Mo self-diffusion along the Σ11 (332)[1-10] symmetric tilt grain boundary in bcc Mo was studied in RPBE (remark: the same calculation in r2SCAN missed its lab check), where its [1-10] diffusion activation energy, migration plus any defect formation equals 2.85 eV, its [11-3] diffusion activation energy, migration plus any defect formation equals 2.53 eV and its change in diffusion activation energy from bulk to boundary (direction of lowest activation energy) equals -1.42 eV.
the product adduct in the gas-phase ligand-exchange reaction of WO₂Cl₂ with Al(CH₃)₃ to give WO₂(CH₃)Cl and Al(CH₃)₂Cl (singlet spin state) was studied in ωB97X-D3(BJ), where its entropy minus the summed entropies of the isolated reactants, all at 1 bar and 298 K equals -177.0 J/(mol K), its additional inter-reactant O–Al bond distance equals 1.84 Å, its Mayer bond order of the additional O–Al bond between the two reactants equals 0.69 and its sum of Hirshfeld charges on the atoms of the first reactant equals -0.07 e.
Within r2SCAN+rVV10, a full inhibitor layer of (tert-butyl)(dimethylamino)dimethylsilane (bound by SiMe2(tBu)(NMe2) + H* → SiC6H15* + C2H7N) on amorphous Al2O3 with 7.2 OH per nm² (1.11 nm² cell, 1.8 molecules per nm²) (remark: one patch of a glass that a learned potential made; the slab has a lower form; this layer may not form) is found to have a mean Si-O bond length to the surface of 1.64 Å, a mean charge of a molecule's largest adsorbed fragment from Bader analysis of 0.83 e and a dipole moment change per cell with respect to the uninhibited surface (positive end outward = positive) of -0.04 e Å.
An unsupported 1.11-nm-thick nanosheet with (111) faces, made of cubic Ir [Fm-3m] (number of atomic layers N = 5) was studied in DFT-r2SCAN (remark: not checked against measurements), where its E − E_bulk per atom at 0 K equals 0.401 eV per atom and its energy relative to bulk, normalised to the nominal surface area (T = 0 K) equals 2.50 J/m².
Within r2SCAN+rVV10, polar orthorhombic (Pca2_1) HfO₂, Gd on 6.25% of cation sites, Sc on 6.25% of cation sites, compensating O vacancies on 3.12% of O sites (stress-free, Hf₂₈Gd₂Sc₂O₆₂ SQS supercell, one configuration) (remark: not checked against measurements) is found to have a bulk modulus (Voigt–Reuss–Hill average) of 217 GPa and a G_H of 102 GPa.
Within transition-state theory on optB88-vdW//r2SCAN+rVV10, the reaction HfCl4 → HfCl3* + Cl* at a full inhibitor layer of ethanol (bound by EtOH → C2H5O* + H*; 5.1 per nm²), less one molecule per cell, on clean (001) surface of C54-TiSi₂ (in-plane cell area 1.57 nm², pressure of the gas 10 Pa) (remark: not checked against measurements; from a constrained structure, not a true saddle; the inhibitors move aside, over an unknown barrier; the slab has a lower form; with estimated vibrations) is found to have a log10 of the reverse rate constant in s⁻¹ at 250 °C of 11.6 and a log₁₀ of the forward reaction rate per surface site (s⁻¹) at 250 °C, back reaction ignored of 4.1.
rhombohedral NbLiO₃ [R3c] (LiNbO₃ prototype, isotropic in-plane tensile strain in (10-10), out-of-plane dimension relaxed) was studied in RPBE (remark: not checked against measurements), where its theoretical biaxial strength at the first true-stress peak equals 5.14 GPa and its biaxial ε_eng at σ_peak equals 4.6 %.
Within transition-state theory with Eckart tunneling on ωB97M-V//ωB97X-D3(BJ), the gas-phase reaction Mo(CO)5 + C6H5OH → MoH(OC6H5)(CO)5 (second reactant: a molecular model of a phenolic hydroxyl; surface modeled: an oxidised carbon mask, or a resist) (remark: not checked against measurements) is found to have a decadic logarithm of the reaction rate constant in cm³ per molecule per second at 100 °C in the high-pressure limit of -26.1, a decadic logarithm of the reaction rate constant in cm³ per molecule per second at 200 °C in the high-pressure limit of -23.9, a decadic logarithm of the reaction rate constant in cm³ per molecule per second at 300 °C in the high-pressure limit of -22.3 and a decadic logarithm of the reaction rate constant in cm³ per molecule per second at 400 °C in the high-pressure limit of -21.2.
Gd,Ta-codoped polar orthorhombic ZrO₂ (Pca2₁) with 6.25% Gd and 6.25% Ta on the cation sites (fully relaxed, one Zr₂₈Gd₂Ta₂O₆₄ SQS, uniform switching through the tetragonal P4_2/nmc structure) was studied in DFT-r2SCAN (remark: not checked against measurements; probably an upper bound), where its ferroelectric switching barrier equals 34.3 meV per formula unit.
an isolated pair of neutral Li and Br atoms (lowest electronic state found, relative to the separate atoms) was studied in scalar-relativistic PBE0 (remark: not checked against measurements), where its interaction potential at an internuclear distance of 0.8 Å equals 58.61 eV, its interaction potential at an internuclear distance of 0.9 Å equals 39.43 eV, its interaction potential at an internuclear distance of 1 Å equals 26.90 eV, its interaction potential at an internuclear distance of 1.1 Å equals 17.82 eV, its interaction potential at an internuclear distance of 1.2 Å equals 11.07 eV and its interaction potential at an internuclear distance of 1.3 Å equals 6.141 eV.
Within PBE0-D3(BJ)//ωB97X-D3(BJ), the gas-phase electron–SiF₂BrI collision process yielding the SiF₂I⁺ fragment ion, a neutral Br atom and 2 free electrons (remark: not checked against measurements) is found to have a 0 K thermochemical threshold energy of 12.16 eV.
The initial uptake of bis(cyclopentadienyl)dimethylhafnium with no inhibitor on clean Cu(111) vs. AlN(0001) with 75% of the top-layer Al atoms capped by NH₂ and the other 25% by NH₃ (under 10 Pa of precursor) was studied in transition-state theory on rev-vdW-DF2//r2SCAN+rVV10 (no better than guessing on published processes) (remark: this method missed its lab check on sticking probabilities; first steps on ideal surfaces, not a film's selectivity; the limits are for a further step that takes 1 s or no time; this approach missed its lab check on selectivity; uptake on AlN is rough; uptake on Cu(111) may be too high), where its lower estimate of log10 of the relative uptake rate, Cu(111) vs. AlN, at T = 150 °C equals 12.4, its lower estimate of log10 of the relative uptake rate, Cu(111) vs. AlN, at T = 250 °C equals 9.7, its lower estimate of log10 of the relative uptake rate, Cu(111) vs. AlN, at T = 350 °C equals 8.1, its orders of magnitude by which uptake on Cu(111) is faster than on AlN at 150 °C, upper limit equals 18.1, its orders of magnitude by which uptake on Cu(111) is faster than on AlN at 250 °C, upper limit equals 14.5 and its orders of magnitude by which uptake on Cu(111) is faster than on AlN at 350 °C, upper limit equals 12.1.
the gas-phase ion-pair formation e⁻ + iBu → CH3CH(CH)CH3⁺ (rearranged) + H⁻ + e⁻ (parent molecule: isobutyl radical) was studied in PBE0-D3(BJ)//ωB97X-D3(BJ) (remark: not checked against measurements), where its 0 K thermochemical threshold energy equals 9.50 eV.
Within PBE0-D3(BJ)//ωB97X-D3(BJ), the gas-phase dissociative ionization e⁻ + SeCl2 → SeCl + Cl⁺ + 2 e⁻ (remark: not checked against measurements) is found to have a 0 K thermochemical threshold energy of 15.48 eV.
Within r2SCAN+rVV10, a substrate-free HfO₂ film 16 cation layers thick, cut parallel to the (100) plane of the tetragonal P42/nmc crystal (indices defined for lattice constants 3.6, 3.6, 5.2 Å, nothing adsorbed) (remark: this method missed its lab check) is found to have a surface relaxation of the metal-layer spacing d_1,2 compared with the bulk crystal (first layer outermost, mean of both surfaces) of -33.3 %, a surface relaxation of the metal-layer spacing d_2,3 compared with the bulk crystal (first layer outermost, mean of both surfaces) of 34.7 %, a surface relaxation of the metal-layer spacing d_3,4 compared with the bulk crystal (first layer outermost, mean of both surfaces) of -20.2 %, a surface relaxation of the metal-layer spacing d_4,5 compared with the bulk crystal (first layer outermost, mean of both surfaces) of 17.4 %, a surface relaxation of the metal-layer spacing d_5,6 compared with the bulk crystal (first layer outermost, mean of both surfaces) of -10.2 % and a surface relaxation of the metal-layer spacing d_6,7 compared with the bulk crystal (first layer outermost, mean of both surfaces) of 7.7 %.
The reaction SiH(NMe2)3 → Si(NMe2)3* + H* (SiH(NMe2)3 = tris(dimethylamino)silane) on clean W(110) surface (in-plane cell area 1.13 nm², pressure of the gas 10 Pa) was studied in transition-state theory on rev-vdW-DF2//r2SCAN+rVV10 (remark: this method missed its lab check on sticking probabilities; an upper limit; no saddle was found), where its log10 of the probability of reaction per gas-surface collision at 250 °C equals 0.0.
the gas-phase ligand exchange SiH3N(CH3)2 + SiH2I2 → SiH3I + SiH2IN(CH3)2 was studied in ωB97M-V//ωB97X-D3(BJ) (remark: not checked against measurements), where its enthalpy of activation at 298 K (singlet pathway, from separated reactants) equals 44.6 kJ mol⁻¹.
wurtzite GaN with Zn on 4.17% of the cation sites and Zr on 4.17% of the cation sites (stress-free, one quasi-random Ga44Zn2Zr2N48 cell) was studied in r2SCAN+rVV10, where its crystal density equals 6.101 g/cm^3, its effective polar phonon frequency perpendicular to the c axis equals 546 cm⁻¹ and its effective polar-mode frequency along the c-axis equals 516 cm⁻¹.
Within DFT (LDA), tetragonal (P42/nmc) ZrO₂:Gd with Gd at a cation-site fraction of 12.5% and compensating V_O at an O-site fraction of 3.12% (in-plane cell vectors of the polar phase's (001) plane scaled by 0% biaxial strain, own orientation of lowest energy, one special quasi-random Zr₂₈Gd₄O₆₂ cell) (remark: the same calculation in r2SCAN+rVV10 missed its lab check) is found to have an average low-frequency dielectric constant at constant strain of 37.3, a clamped out-of-plane static dielectric constant with the c axis lying in the film plane of 35.7, a lowest principal static dielectric constant at constant strain of 33.3, an intermediate principal clamped static permittivity ε^S of 34.6 and a largest eigenvalue of the static dielectric tensor at fixed strain of 44.0.
Within LAK on r2SCAN geometries, an O atom (bonded to 1 In, 1 Ga and 1 Zn; 3.17 Å from the defect) at an O vacancy (charge 0; the missing O was bonded to 3 In and 1 Ga; nearest metals In at 1.6 Å, In at 2.2 Å, In at 2.5 Å, Ga at 2.6 Å and Zn at 3.4 Å) in a-InGaZnO₄ (low density, 4.75 g/cc) (remark: such values missed their lab check; a learned potential made the glass) is found to have a ¹⁷O quadrupole coupling constant (C_Q) of 5.77 MHz.
Cr on the Si site (CrSi) in alpha-quartz SiO₂ [P3₂21] (charge +1, spin 1/2, about C2 symmetry, nucleus: Si with 4 O at 1.59 to 1.67 Å, 3.17 Å from the atom with the most spin, mean of 2 alike) was studied in DD-PBE0 on HSE06 geometries (remark: the isotropic part lacks core polarization), where its isotropic hyperfine interaction with the ²⁹Si nucleus equals -3.02 MHz and its ²⁹Si anisotropic hyperfine parameter b (with A∥ = a + 2b) equals -0.68 MHz.
Within CCSD(T)//ωB97X-D3(BJ), the gas-phase dissociative electron attachment e⁻ + WF5Cl → WF5⁻ + Cl (remark: not checked against measurements; some of this molecule's thresholds have a large triples correction) is found to have a 0 K thermochemical threshold energy of 0.82 eV.
An unsupported 1.13-nm-thick nanosheet with (111) faces, made of cubic Pt [Fm-3m] (5 atomic layers thick, [1-21] transport direction, T = 300 K) was studied in RPBE on rescaled PBEsol geometries (remark: not checked against measurements), where its width-normalized ballistic conductance equals 26.4 G₀/nm, its ballistic conductance normalised to cross-sectional area equals 1.77 ×10¹⁵ S/m², its area-normalized ballistic conductance relative to bulk equals 0.869 and its conductivity ratio σ/σ_bulk assuming equal, constant relaxation times equals 0.690.
Within rev-vdW-DF2, the reaction Rh(acac)(cod)* + O* → Rh(CH3C(O)CHC(CH2)O)(cod)* + OH* on Rh(111) (acac: acetylacetonate, cod: 1,5-cyclooctadiene) (remark: this method missed its lab check) is found to have an activation barrier with respect to the separately adsorbed reactants of 1.04 eV.